Co2Pt3Cu7 [Cmmm] was studied in HSE06 (remark: doubtful: it includes the strain energy of another functional's geometry), where its E_mix (ref. Co5Cu7 and Pt5Cu7, both Cmmm) equals -117.0 meV atom⁻¹.